Simulation summary

crystal	functional	remark	result
Ge(100)-(2×1), with one OH and one H on each dimer, and every OH on the same side of the row	HSE06//r²SCAN+rVV10	a thin slab's edges, which may be those of its other face	valence band maximum relative to the vacuum level -5.28 eV; conduction band minimum relative to the vacuum level -3.57 eV
bare α-quartz SiO2(0001), closed by siloxane bridges	HSE06//r²SCAN+rVV10	this level lies at the slab's back; a thin slab's edges, which may be those of its other face	valence band maximum relative to the vacuum level -9.68 eV
monolayer WSe2	r²SCAN+rVV10	a thin slab's edges, which may be those of its other face	valence band maximum relative to the vacuum level -5.35 eV; conduction band minimum relative to the vacuum level -3.64 eV